Simulation summary

formula & system & theory & remark & shortest Ru-Ir distance from the solute [Å] & Bader charge of the Ru solute [e] & Hirshfeld magnetic moment of the Ru solute [μB] & Voronoi volume of the Ru solute [Å³] \\
\hline
Ru at the coincidence interface of Ir(111) with Ta-terminated WC-type TaN(0001) & most stable site, one solute atom per 1.02 nm², matched at 16:13 surface cells, rotated by 13.9°, TaN strained by 2.7% and 2.7% & r²SCAN & an idealized interface, with no sites tried inside the TaN & 2.65 & 0.36 & 0.00 & 13.9 \\